{"formula": "tetragonal Rb2GeF4Br2", "sg": "I4/mmm", "xc": "HSE", "theoretical band gap [eV]": 5.30}
{"formula": "Zr3In", "sg": "Pmmm", "xc": "r²SCAN-L", "theoretical band gap [eV]": 0.00}